With HISS, we obtain for a (100) film of FeSb2O6 (about 9 Å thick, with Se for the outermost O) (remark: doubtful: the run may have ended in a false, metastable or unconverged electronic or spin state) a highest spin moment of any atom of 3.561 μB.
Calculations on the (100) surface of Ag2GeS2Te [Imm2, orthorhombic] (8.3 Å film) with GGA-PBEsol yield a specific surface energy of 0.3 J/m^2.